First-principles data

crystal  symmetry  case  theory  density of states within about 0.2 eV of the Fermi level [states/eV per atom]
Ga1 Si1 Zr4  I422  at 6 GPa  r2SCAN+SOC  0.665